| Crystal | Symmetry | Case | lab value | Functional | Remark | Result |
|---|---|---|---|---|---|---|
| MoSeS | C2/m | Cl substituting for S (site 2 of 2), 1 in 8 | - | PET-OMAD-S (machine-learned potential) | doubtful: it includes the strain energy of another functional's geometry | substitution energy 0.7 eV |
| AlIr | No. 166 | (112̄0) surface plane, 5.6 Å thick film | - | r2SCAN | doubtful: it includes the strain energy of another functional's geometry | surface energy 2.3 J/m² |
| wurtzite CdSe | P63mc | (10-10) surface, 14.9 Å film | bulk CdSe (hexagonal, P63mc): band gap 1.74 eV | HSE06@PBE | - | computed smallest direct gap 1.829 eV |
| ZrMoP₂ | No. 187 | - | - | PBEsol | - | lattice constant a 3.286 Å; lattice constant c 6.797 Å; density 6.510 g/cm³; mean distance to the nearest neighbour 2.499 Å; shortest distance between two atoms 2.448 Å |
| theta-Al₂O₃ | - | (100) surface plane, 11.6 Å thick film | Al2O3 (phase not stated): mean surface energy 0.905 J/m² (polycrystal) | SevenNet-0 (machine-learned potential) | - | surface energy 0.6 J/m² |
| 6H-ZnS | P63mc | Li substituting for Zn (site 2 of 3), 1 in 18 | - | PET-OMat-S (machine-learned potential) | - | substitution energy 0.0 eV |
| YSc₂Al₃N₆ | No. 8 | - | - | PET-MAD-S 1.6 (machine-learned potential) | - | formation energy -1.6 eV per atom |
| Nb₂CN | No. 44 | point defect Cl_N, 1 out of 8 | - | r2SCAN | doubtful | substitution energy 2.2 eV |
| NbMo₂ | No. 164 | (101̄0) surface plane, 5.3 Å thick film | - | AM05 | doubtful: the cells may differ in a second way, such as a distortion that only some of them made, so their differences needn't come from the stated change | surface energy 2.9 J/m² |
| CuSnO₂ | No. 99 | atomically thin sheet, 1L | - | LDA | doubtful | work function 5.4 eV |
| FeCoNiAl | P4mm | (110) surface, 4.1 Å film | - | PBEsol | - | magnetic moment 1.1 μB per atom |
| Ga2AlP3 | P3m1 | (11-20) surface, 5.7 Å film | - | PBE | - | computed smallest direct gap 0.596 eV |